{"formula": "near-interface N DB (backed by 2 Si) in the SiO2/Si3N4 stack", "case": "at a depth of 3.7 Å in amorphous Si3N4 from interface 2", "xc": "TASK", "remark": "one site in one model; the glass itself may hold the carrier; the same calculation in HSE06 missed its lab check", "ε(0/-1) − E_VBM, a-Si3N4 [eV]": 0.58}